MnPdPt2O6 (Cccm) was studied in r²SCAN+U, where its mean atomic volume equals 11.4 A^3/atom.